isolated slab with 8 metal-atom layers built from bulk ferroelectric Pca21 ZrO2 in the (110) orientation, polar axis ∥ c, double-sided NH3 adsorption at 3 per 37 Å² per face | r²SCAN+rVV10 (remark: not checked against measurements) | average metal–NH2 bond length of surface μ_2-NH2: 2.32 Å | average Bader charge of surface NH2 bonded to 2 cations: -0.63 e | mean q_Bader of NH3 at the surface (cation coordination number 0): -0.01 e | average M–NH3 bond length for surface NH3 coordinated to 1 cation: 2.36 Å | net Bader charge averaged over surface NH3 units each bonded to 1 metal ion: 0.05 e | average bond length of 3-fold coordinated surface O: 2.12 Å
vacuum-separated HfO2 (112) slab containing 8 cation planes and constructed from the tetragonal structure (space group P42/nmc), indexing cell 3.6 Å × 3.6 Å × 5.2 Å, NH3 uptake of 3 per 36 Å² per side | r²SCAN+rVV10 (remark: not checked against measurements; the film left that phase as it relaxed, and what it became depends on the search) | average metal–NH2 bond length of surface μ_2-NH2: 2.28 Å | average Bader charge of surface NH2 bonded to 2 cations: -0.62 e | mean q_Bader of NH3 at the surface (cation coordination number 0): 0.01 e | average M–NH3 bond length for surface NH3 coordinated to 1 cation: 2.32 Å | net Bader charge averaged over surface NH3 units each bonded to 1 metal ion: 0.06 e | average bond length of 3-fold coordinated surface O: 2.10 Å
m-Hf0.5Zr0.5O2 (010) slab in vacuum (P21/c, 6 cation layers), alternating Hf and Zr planes, 1 NH3 adsorbed per 27 Å² cell on each surface | r²SCAN+rVV10 (remark: not checked against measurements; sensitive to the arrangement of H) | average bond length of 2-fold cation-coordinated NH2 at the termination with the lower vacuum level: 2.24 Å | mean q_Bader of NH2 bound to 2 cations (face with lower E_vac): -0.58 e | average bond length of 2-fold coordinated O at the surface with the lower vacuum level: 2.03 Å | ⟨q_Bader⟩ of O bound to 2 cations at the lower-E_vac surface: -1.27 e | average bond length of 3-fold coordinated O at the surface with the lower vacuum level: 2.15 Å | ⟨q_Bader⟩ of O bound to 3 cations at the lower-E_vac surface: -1.33 e